First-principles data

Calculations on a body-centered cubic V(111) slab (16.2 Å film) with r2SCAN+D3(BJ) yield a DOS within ~0.2 eV of EF of 1.610 states/eV per atom. Calculations on a LaPdGeP(100) slab in P4/nmm (8.3 Å film) with HSE12s yield a DOS within ~0.2 eV of EF of 0.340 states/eV per atom. Calculations on the (110) surface of ScAg8Zn2 in C2/m (11.9 Å film) with HSE06 yield a DOS within ~0.2 eV of EF of 0.334 states/eV per atom. Calculations on the (110) surface of HfPd2Ag in P4/mmm (9.6 Å film) with r2SCAN+SOC yield a DOS within ~0.2 eV of EF of 0.405 states/eV per atom.